- monoclinic Cd6TeS3Se2 [Cm]: DFT (r2SCAN) electron band mass 0.12 m₀
- alpha-cristobalite silica [P41212]: DFT-PBE electron band mass 0.55 m₀; vs measured: SiO2 (amorphous): electron mass = 0.5 m_e (film, tunnelling effective mass, thermally grown thin oxide, Fowler-Nordheim tunnelling)
- orthorhombic CuTa3O8 [Pmmn]: DFT-PBE electron band mass 1.50 m₀
- tetragonal SrCdF4 [P4/mmm]: WC electron band mass 0.49 m₀
- monoclinic dilead molybdate [C2/m], uniaxially strained by -2% along [010]: DFT (r2SCAN) electron band mass 1.00 m₀
- rhombohedral Li2ZrTeO6 [R3]: DFT-PBEsol electron band mass 0.80 m₀
- hexagonal MoSSe [P63mc]: TPSS electron band mass 0.53 m₀
- wurtzite-derived zinc silicon nitride, uniaxially strained by +1.5% along [100]: optB88-vdW electron band mass 0.33 m₀
- ZrHfO4 [P21], on the lattice of ZrTiO4: DFT-PBEsol electron band mass 1.53 m₀
- rutile hafnium oxide [P42/mnm]: DFT-PBEsol electron band mass 0.72 m₀
- rhombohedral SrAl2HfO6 [R32]: DFT (LDA) electron band mass 0.62 m₀
- tetragonal strontium aluminum tantalate [P4/mmm]: DFT (r2SCAN) (remark: doubtful) electron band mass 0.43 m₀
- rhombohedral CuNbO3 [R-3]: DFT (r2SCAN) electron band mass 2.50 m₀
- demicheleite-(Cl) (bismuth sulfochloride) [Pnma], under biaxial strain of -1% in the (001) plane: DFT (r2SCAN) electron band mass 0.61 m₀
- monoclinic GaAl3O6 [Cm], biaxially strained by +1.5% in the (001) plane, cell otherwise fixed: DFT-PBEsol electron band mass 0.34 m₀
- Fe2Ga3Al3 [P2/m], +1% biaxial strain in the (001) plane: DFT-PBE (remark: doubtful) electron band mass 0.98 m₀